At the r²SCAN level, tetragonal ordered Co3Ge0.5Si0.5 (P4/mmm) shows a bulk modulus B of 202 GPa.